Calculated properties

Calculations on tetragonal Pa(110) deposited on trigonal Si<sub>3</sub>N<sub>4</sub>(10-10) with r²SCAN+rVV10 with HSE06 band edges (remark: this method failed a lab check: a barrier's change between two metals on one substrate) yield an n-type barrier height of 3.18 eV and a p-type barrier height of 2.96 eV.
Calculations on the CoAl(110)/C(111) (diamond structure) interface with r²SCAN+rVV10 with HSE06 band edges yield an n-type barrier height of 4.02 eV.
Calculations on cubic Al(111) deposited on cubic Cs<sub>2</sub>SnCl<sub>6</sub>(111) with r²SCAN+rVV10 with HSE06 band edges (remark: this method failed a lab check: a barrier's change between two metals on one substrate) yield an n-type barrier height of 0.27 eV and a p-type barrier height of 3.65 eV.
Calculations on the Al(111)/Y<sub>2</sub>SiO<sub>5</sub>(001) (X2 oxyorthosilicate type) interface with r²SCAN+rVV10 with HSE06 band edges yield an n-type barrier height of 2.45 eV.
Calculations on the Cr(110)/MgO(110) (rock salt type) interface with r²SCAN+rVV10 with HSE06 band edges yield an n-type barrier height of 2.53 eV.
With r²SCAN with HSE06 band edges, we obtain for the YAu/Si(110) interface (remark: this method failed its lab check) an n-type barrier height of 0.31 eV and a p-type barrier height of 0.81 eV.
Calculations on tetragonal TiAl(001) deposited on trigonal CaCd<sub>2</sub>As<sub>2</sub>(10-11) with r²SCAN+rVV10 with HSE06 band edges (remark: this method failed a lab check: a barrier's change between two metals on one substrate) yield an n-type barrier height of 0.24 eV and a p-type barrier height of 0.67 eV.
Calculations on cubic TiRe(100) deposited on cubic RuGe(100) with r²SCAN+rVV10 with HSE06 band edges (remark: this method failed a lab check: a barrier's change between two metals on one substrate) yield an n-type barrier height of 0.34 eV and a p-type barrier height of 0.21 eV.
Calculations on cubic Pt(110) deposited on cubic GaP(110) with r²SCAN+rVV10 with HSE06 band edges (remark: this method failed a lab check: a barrier's change between two metals on one substrate) yield an n-type barrier height of 1.16 eV and a p-type barrier height of 1.05 eV. In the lab, Pt on GaP shows a Schottky barrier for electrons of 1.45 eV (298 K, chemically prepared surface, photoresponse) and a Schottky barrier for holes of 0.84 eV ((110) face, laterally homogeneous, image-force corrected, I/V).
With r²SCAN with HSE06 band edges, we obtain for the Au<sub>3</sub>Cu/AlN(0001) interface (remark: this method failed its lab check) an n-type barrier height of 2.20 eV and a p-type barrier height of 3.41 eV.
With r²SCAN with HSE06 band edges, we obtain for Zr5Si3 on 6H-SiC(0001) (remark: this method failed its lab check) an n-type barrier height of 0.74 eV and a p-type barrier height of 2.17 eV.
With r²SCAN with HSE06 band edges, we obtain for the NiB/Si(100) interface (remark: this method failed its lab check) an n-type barrier height of 0.53 eV and a p-type barrier height of 0.59 eV.
With r²SCAN, we obtain for tin replacing silicon at the interface between TiSi(001) and Si(111) (at a coverage of 1.95 × 10¹⁴ atoms cm⁻²) (remark: an idealized interface; this method failed its lab check) a Schottky barrier height for electrons of 0.19 eV and a p-type SBH of 0.58 eV.
With r²SCAN with HSE06 band edges, we obtain for Be5Au on diamond(110) (remark: this method failed its lab check) an n-type barrier height of 4.49 eV and a p-type barrier height of 0.81 eV.
Calculations on Yb3Si5 on diamond(111) with r²SCAN with HSE06 band edges (remark: this method failed its lab check) yield an n-type barrier height of 4.30 eV and a p-type barrier height of 0.99 eV.
Calculations on the OsB<sub>2</sub>/BAs(001) interface with r²SCAN with HSE06 band edges (remark: this method failed its lab check) yield an n-type barrier height of 1.27 eV and a p-type barrier height of 0.49 eV.